DFT results

Within r2SCAN+rVV10 on rescaled rev-vdW-DF2 geometries, H out-diffusion at Si-terminated Mo3Si(110) (H areal density 1.5 nm⁻², from the energetically preferred site 2.15–4.3 Å below the surface to that in the top 2.15 Å) (remark: not checked against measurements; not the effective barrier, as the route passes a lower minimum that would trap the atom) is found to have an energy of the saddle point relative to the starting site, without zero-point energy of 0.41 eV.